revPBE predicts that the (111) surface of AuCd3 (space group Pm-3m) (7.4 Å film) has an E_vac − E_F of 4.14 eV.
LDA gives a nanosheet of orthorhombic PbO (space group Pmn21, #31) (3-layer slab) an electron affinity χ of 3.10 eV.
BLYP gives cubic HfGe2N4 (space group Fd-3m, #227) (remark: doubtful: it includes the strain energy of another functional's geometry) a Ge3N4–Hf3N4 mixing energy (Fd-3m endmembers as reference) of 147.7 meV atom⁻¹.
GGA-PBEsol predicts that O on the C site (OC) (next to 6 Nb) in rhombohedral Nb3ZrC4 (space group R-3m, #166) (1 out of 16) has a DOS within ~0.4 eV of E_F of 0.302 states/eV per atom.